We ran HSE06, on the structure from r2SCAN+U, of the electrons alone, at long wavelengths on olivine MnLiPO4 and found that its refractive index anisotropy (Δn) is 0.014 and its refractive index n is 1.671. Measurements on it find a size of the birefringence of 0.014 (lithiophilite, at 589 nm, approximate maximum birefringence) and a refractive index of 1.663 (at 589 nm, least principal value).

We ran TASK on In2Sr2S5 in P-3m1 and found that its calculated difference between the minimum direct gap and the fundamental gap with the TASK functional is 0.00 eV.

When YMg2In3 in Cmmm is calculated with r2SCAN, the shear modulus G is 36 GPa and the Young's modulus is 90 GPa.

We ran r2SCAN on scheelite-type NaTcO4 in I41/a and found that its cell volume per atom is 14 Å^3/atom.

When Al5P3Se3 in Pmm2 is calculated with HSE06, the calculated E_g is 1.7 eV.

We ran r2SCAN on MoYN2 in P-1 (temperature: 300) and found that its lattice thermal conductivity along the most conductive direction at room temperature (BTE, r2SCAN) is 18.45 W/(m·K), its lattice contribution to the thermal conductivity at room temperature (directional average, single isotope per element, r2SCAN + BTE) is 16.84 W/(m·K), its r2SCAN BTE 4ph share of heat-carrying phonon scattering at room temperature is 2.9 %, its phonon mean free path at which the normalized cumulative κ_L reaches 0.5 (BTE with r2SCAN, T = 300 K) is 68.1 nm, its κ_L along a at room temperature (BTE, r2SCAN) is 18.35 W/(m·K) and its κ_L along b at room temperature (r2SCAN, phonon BTE) is 15.70 W/(m·K).

When stoiberite (V2Cu5O10) is calculated with r2SCAN+U, the E_f is -1.4 eV/atom.

We ran r2SCAN+rVV10 on the (001) surface of Ti2MoZn in P4/mmm and found that its surface formation energy is 2.0 J/m².

When Sn3Rb in P63/mmc is calculated with r2SCAN, the K_0 is 14 GPa.

We ran r2SCAN+rVV10 on In2CuAsTe2 in I-4m2 and found that its κ_L along a at room temperature (BTE, r2SCAN) is 9.74 W/(m·K), its κ_L along b at room temperature (r2SCAN, phonon BTE) is 9.74 W/(m·K), its lattice contribution to the c-axis thermal conductivity at room temperature from Boltzmann transport theory at the r2SCAN level is 6.48 W/(m·K), its phonon mean free path at which the normalized cumulative κ_L reaches 0.5 (BTE with r2SCAN, T = 300 K) is 130.8 nm, its lattice contribution to the thermal conductivity at room temperature (directional average, single isotope per element, r2SCAN + BTE) is 8.73 W/(m·K) and its r2SCAN BTE 4ph share of heat-carrying phonon scattering at room temperature is 18.3 %.

When CdSbP in P3m1 is calculated with r2SCAN, the ratio of the two largest principal plasma energies (smaller/larger) is 1, the α_sol (flat surface) is 28 %, the daylight transmittance at a film thickness of 10 nm is 19 %, the localised surface plasmon Q factor (−ε_1/ε_2) for 633 nm light is 0.81, the reflectivity R(λ = 633 nm) is 74 % and the polarization-dependent reflectance difference (633 nm) is 5 points.

When Heusler AlHfNi2 in Fm-3m is calculated with G₀W₀@r2SCAN, the G0W0 electron lifetime at 2 eV is 7.1 fs, the single-shot GW inelastic MFP of excited electrons at 2 eV is 3.7 nm, the single-shot GW inelastic MFP of excited electrons at 5 eV is 1.4 nm, the hot-hole lifetime at 2 eV (G0W0) is 4.1 fs and the G0W0 hole inelastic mean free path at 2 eV is 0.6 nm.